Calculated properties

Crystal & Space group & Case & Functional & Remark & Result \\
\hline
pristine Al(111) & - & ordered monolayer of the carboxylic acid C7H5F9O2 (R-COOH → RCOO* + ½ H2, R = 1H,1H,2H,2H-perfluorohexyl), 2.9 molecules per nm², 1 per cell & rev-vdW-DF2 & not checked against measurements; a thicker slab binds a little more weakly & reaction energy per molecule (from the uncoated surface and the gas, negative if favourable) -2.19 eV; reaction energy per area (from the uncoated surface and the gas, negative if favourable) -6.3 eV/nm² \\
polar orthorhombic HfO2 & No. 29 & Y_Hf, charge 0, spin 1/2, about C1 symmetry, nucleus: O with 3 Hf at 2.13 to 2.25 Å and 1 O at 2.34 Å, with the most spin & hybrid DFT (HSE06) & a lower, rearranged state exists; the defect's images may have set the spin's place; the electron may be partly the host's own & principal ¹⁷O hyperfine value (smallest in size) 37.2 MHz; principal ¹⁷O hyperfine value (middle in size) 38.5 MHz; principal ¹⁷O hyperfine value (largest in size) -237 MHz; core-polarization part of the isotropic ¹⁷O hyperfine coupling 78.6 MHz \\
vacant oxygen site near the boundary between the Al2O3 overlayer and indium-terminated InAs(001) & - & 1.1 Å into the amorphous Al2O3 from interface 2, the lower cation-terminated (001) face of InAs against Al2O3, at a site bonded to 2 Al + 1 In, Fermi level at the VBM of InAs, against O2 molecules & DFT (r2SCAN) & one site in one model; not converged with the cell's size; a lower structure may be missing; not checked against measurements & formation energy (charge +2) 3.58 eV \\
bixbyite dysprosium(III) oxide & - & silver at the dysprosium position, on the 8a site with 6 O neighbours at a mean 2.28 Å & DD-RSH-CAM & - & highest stable charge 2 e; lowest stable charge -2 e \\
GaP (F-43m) with Te on 1.56% of the P sites (3.9×10²⁰ cm⁻³) & - & periodic array of neutral dopants, at the undoped r2SCAN lattice, no spin-orbit coupling & LAK on r2SCAN geometries & the same calculation in HSE06 missed its lab check; the sampled k-points may miss some valleys & optical effective mass (undoped host with as many electrons in jellium) 0.401 m_e; unscreened plasma energy (undoped host with as many electrons in jellium) 1.15 eV \\
cubic ZnS (F-43m) with Al on 1.56% of the Zn sites (4.0×10²⁰ cm⁻³) & - & periodic array of neutral dopants, at the undoped r2SCAN lattice, no spin-orbit coupling & TASK on r2SCAN geometries & not checked against measurements & Fermi level above the conduction band edge (undoped host with as many electrons in rigid bands) 0.638 eV; density of states at the Fermi level (undoped host with as many electrons in rigid bands) 1.2e+21 per eV per cm³ \\
(101) surface of α-cristobalite SiO2 with 4.9 Q³ silanols per nm² & - & reaction Ga-O-H* + GaMe3 → Ga-O-GaMe2* + CH4 (next cycle's ligand exchange; following O-H* + GaMe3 → O-GaMe2* + CH4 and then O-GaMe2* + H2O → O-GaMe(OH)* + CH4 and then O-GaMe(OH)* + H2O → O-Ga(OH)2* + CH4; the grafted Ga is bonded to one O and one OH of the surface), 1.63 nm² cell & RPBE//r2SCAN+rVV10 & not checked against measurements; the starting surface has a lower form & adsorption energy before reaction (negative if bound) -0.14 eV; reaction energy (from the separated reactants to the separated products) -0.85 eV; reaction energy (from the separated reactants to the separated products, at the best site found) -0.75 eV; reaction energy (from the separated reactants to the adsorbed products, before desorption) -0.77 eV; desorption energy of the gaseous product -0.07 eV \\
aqueous cleavage of the Ge-Si bond of Ge(OH)2-Si on an edge of a ten-atom cage cut from silicon and capped with H, as on a (100) face, with Si elsewhere (a cluster model of SiGe) by HF2⁻ & - & 3 further explicit waters, etchant at 1 mol/L, associative path & PBE0-D3(BJ)/SMD//B3LYP-D4 & this method missed its lab check; the change with temperature is unreliable; ωB97M-V's barriers for Ge and SiGe are far above those from measured etch rates & log10 of the Eyring rate per bond in s⁻¹ (80 °C, 1 mol/L of etchant) -6.1 \\
single Si atom on free-standing 1H-MoS2 (monolayer), two S vacancies, one per face, at the shortest possible distance & - & - & HSE06-D3(BJ) on r2SCAN+rVV10 geometries & barely checked against measurements & binding energy (at its deepest site, against the free atom, positive if bound) 4.93 eV \\
MoO2F2 on O/Mo(110) at an O precoverage of 10.7 atoms/nm² & - & 1.12 nm² cell & rev-vdW-DF2 & this method missed its lab check on clean surfaces; the layer rearranges into a higher form than its reference, and a lower one may exist; the layer has a lower arrangement that the search missed & adsorption energy (negative if bound) -2.51 eV \\
Pt adatom on Pt(111), ε_biax = +3% & - & - & DFT-PBEsol & - & distance to the nearest Pt atom (at the easiest hop's saddle) 2.47 Å; height above the clean surface's outermost atom (at the easiest hop's saddle) 1.75 Å; Bader charge (at the easiest hop's saddle) -0.06 e; magnitude of its Hirshfeld spin moment (at the easiest hop's saddle) 0.00 μB \\
gas-phase dissociation GeMe3(NiPr2)⁺ → GeMe3⁺ + NiPr2 & - & - & ωB97M-V//ωB97X-D3(BJ) & not checked against measurements & dissociation energy at 0 K 2.41 eV \\
monoclinic ZrO2 & - & Mg_Zr, net spin 0 μB at charge 0 and 1 μB at charge -1 & HISS & a lower electronic state was found; one charge is never the lowest (negative U); one vibration describes it poorly; the host also self-traps holes; from an extrapolated curve; such barriers missed their lab check, and real ones can be far lower & Marcus capture barrier (hole capture at charge -1) 0.23 eV \\
the gas-phase dissociative ionization e⁻ + Pd(NH2)(hfac) → Pd(hfac) + NH2⁺ + 2 e⁻ & - & hfac: hexafluoroacetylacetonato & r2SCAN-D4//ωB97X-D3(BJ) & not checked against measurements & thermochemical threshold energy at 0 K 13.33 eV \\
In dangling bond with two As and one O back bonds near the interface between HfO2 and In-terminated InAs(001) & - & 0.2 Å into the InAs from interface 1, the upper cation-terminated (001) face of InAs against HfO2 & hybrid DFT (HSE06) & one site in one model; this method failed its lab check on Si and SiC & effective correlation energy U (charge 0) -0.02 eV \\
bare, distorted (100) surface of cubic TaN & - & surface Ta atom (bonded to 5 N, and to 2 F and W of the adsorbate; level with the adsorbate-free surface's top heavy atom) beside intact adsorbed WF6, coverage 0.65 per nm² & RPBE ΔSCF on r2SCAN+rVV10 geometries & its lab check passed, but had no case like this; the thin slab distorts; the surface is metastable, as it has a lower form; a lower magnetic state wasn't used; the slab is probably too thin, so it may be 0.4 eV off; a bond of the surface opens & core-level Ta 4f7/2 binding-energy shift (relative to the substrate's own line) 0.03 eV \\
PtAl2 & Fm-3m & randomly placed Al vacancies, 5.8 per 100 lattice sites, or 9% of the Al sites & r2SCAN on PBEsol geometries & the lattice partly rebuilt itself on relaxing; a cell changed shape, which a film might not allow & rough share of the projected density of states at the Fermi level (on Al) 27 %; rough share of the projected density of states at the Fermi level (on Pt) 73 % \\
the gas-phase protolysis WO2Cl2 + (CH3)3CNH2 → WO2((CH3)3CNH)Cl + HCl & - & - & transition-state theory with Eckart tunneling on ωB97M-V//ωB97X-D3(BJ) & this method missed its lab check on rates & log10 of the rate constant in cm³ molecule⁻¹ s⁻¹ (100 °C, high-pressure limit) -20.4; log10 of the rate constant in cm³ molecule⁻¹ s⁻¹ (200 °C, high-pressure limit) -19.4; log10 of the rate constant in cm³ molecule⁻¹ s⁻¹ (300 °C, high-pressure limit) -18.7; log10 of the rate constant in cm³ molecule⁻¹ s⁻¹ (400 °C, high-pressure limit) -18.2 \\
bixbyite In2O3 & - & Zn_In, on the In site with 6 O neighbours at a mean 2.19 Å, net spin 2 μB at charge +1 and 1 μB at charge 0 & hybrid DFT (HSE06) & the same atoms are lower as another defect; such energies were too low in their lab check & vertical emission energy if radiative (electron capture at charge +1) 0.94 eV \\
bare tetragonal W2N(001), of the β-Mo2N type & - & ordered monolayer of the thiol C8H18S (R-SH → RS* + ½ H2, R = octyl), 5.46 molecules per nm², 1 per cell & optB88-vdW on rev-vdW-DF2 geometries & this kind of calculation missed its lab check; such changes were mostly too negative; noisy by about 0.05 eV & change in work function on coating -0.86 eV \\
Si3H8* → SiH3SiH2* + SiH3* on Si-terminated NbSi2(10-12) with 13.7 preadsorbed Si atoms/nm² & - & 1.53 nm² cell & optB88-vdW//rev-vdW-DF2 & the same calculation in rev-vdW-DF2 missed its lab check on clean surfaces' barriers; the layer has a lower arrangement that the search missed; it binds differently on the clean surface; the clean surface's value is doubtful & energy of the transition state less that on the clean surface, both relative to the gas 1.35 eV \\
alpha-Al2O3 & No. 167 & Mg_Al-Zn_Al, charge +1, spin 3/2, about C1 symmetry, nucleus: Zn with 5 O at 1.90 to 2.07 Å, part of the defect, 5.62 Å from the atom with the most spin & DD-PBE0 on HSE06 geometries & - & quadrupole coupling eQVzz/h of ⁶⁷Zn -18.8 MHz; net spin on the atom (in its Voronoi cell) 0.137 electrons \\
interstitial F in amorphous In-Ga-Zn oxide (In:Ga:Zn = 2:1:3) & - & - & hybrid DFT (HSE06) & a learned potential made the glass; not checked against measurements; a lower hop is often missed; one hop doesn't show how mobile it is & standard deviation over sites of the lowest single-hop barrier (charge -1, F moves to another place) 0.27 eV \\
the gas-phase dissociative electron attachment e⁻ + Nb(O)H(OiPr)2 → NbH(OiPr)2⁻ + O & - & - & PBE0-D3(BJ)//ωB97X-D3(BJ) & not checked against measurements; a ground state's spin is unsure & thermochemical threshold energy at 0 K 7.31 eV \\
the reaction RhCl(CO)2* + O* → RhCl(CO)* + CO2* on Rh(111) precovered with 9.9 O per nm² & - & 1.01 nm² cell & harmonic transition-state theory on optB88-vdW//rev-vdW-DF2 & the same calculation in rev-vdW-DF2 missed its lab check on clean surfaces' barriers; the layer rearranges into a higher form than its reference, and a lower one may exist; the search may have missed a lower arrangement of the layer; the barrier may be too low, as DFT didn't follow the whole path; DFT didn't follow the whole path; may be too fast, as any rise to the separated fragments isn't counted & log10 of the forward rate constant in s⁻¹ (200 °C, per site at unit coverages) -0.8; log10 of the forward rate constant in s⁻¹ (300 °C, per site at unit coverages) 1.6; log10 of the forward rate constant in s⁻¹ (400 °C, per site at unit coverages) 3.3 \\
AlH(CH3)(a) → Al(CH3)(a) + H(a) on the Al-terminated (100) face of NiAl & - & - & r2SCAN+rVV10//rev-vdW-DF2 & the same calculation in rev-vdW-DF2 missed its lab check & activation barrier from the adsorbed reactant 0.46 eV \\
amorphous ternary oxide containing indium and zinc in a mole ratio of 2 to 1 & - & O atom (bonded to 3 In at 2.05 to 2.21 Å), defect-free, quenched sample 3 & DFT (r2SCAN) & such values missed their lab check; a learned potential made the glass & quadrupole coupling C_Q of ¹⁷O 2.87 MHz; field-gradient asymmetry η 0.86 \\
SiHBr2* dissociation to SiBr2* and H* on Mo/Si-terminated t-MoSi2(110) & - & - & RPBE//rev-vdW-DF2 & not checked against measurements & reaction energy (each species adsorbed separately) 0.00 eV \\
heavily doped InSb (F-43m) with 6.25% substitution of Sb by Se ([Se] = 9.0×10²⁰ cm⁻³) & - & periodic array of neutral dopants, at the undoped r2SCAN+rVV10 lattice, no spin-orbit coupling & HSE06 on r2SCAN geometries & not checked against measurements & dopant scattering potential for electrons (rms matrix element times cell volume, between states 0.96 Å⁻¹ apart and 0.72 eV from the band edge) 100 eV Å³ \\
bixbyite Y2O3(111) fluorinated to 3.1 bridge-bonded F atoms nm⁻² & - & C atom (in C5HF6O2; bonded to O and 2 C; one of 2 alike) of reacted hexafluoroacetylacetone (enol) (split into C5HF6O2 (on Y) and H (on O)), coverage 0.52 per nm² & r2SCAN on r2SCAN+rVV10 geometries & other products may be lower; less sure, as electrons probably drifted into a level that the hole pulls down & Bader charge of C (with the core hole, counting its charge) -0.31 e; adsorbate's gain of Bader electrons with the core hole (which overstates the charge transfer) 0.33 \\
RuO4* → RuO3* + O* over RuSi(110) in the CsCl structure type, Ru/Si-terminated, carrying 16.5 Ru/nm² & - & 0.97 nm² cell & harmonic transition-state theory on optB88-vdW//rev-vdW-DF2 & the same calculation in rev-vdW-DF2 missed its lab check on clean surfaces' barriers; the surface itself rearranges; it may split as it lands; the program warned about an electronic state; may be too fast, as any rise to the separated fragments isn't counted & log10 of the forward rate constant in s⁻¹ (200 °C) 11.0; log10 of the forward rate constant in s⁻¹ (300 °C) 11.3; log10 of the forward rate constant in s⁻¹ (400 °C) 11.6 \\
heterostructure of SiO2 on 4H-SiC with (1-100) substrate orientation & - & C atom (bonded to 4 Si at 1.84 to 1.89 Å; 1.9 Å from the defect's centre; 0.3 Å into the 4H-SiC from the interface) at a Si dangling bond (backed by three C) (charge 0; spin moment 1 μB; 0.3 Å into the 4H-SiC from the interface) in a stack & PBEsol ΔSCF on HSE06 geometries & atoms' shifts narrowly missed their lab check; one small model of the interface; the mean of any spin-split line & core-level C 1s binding-energy shift (relative to the same atom without the defect) 0.02 eV \\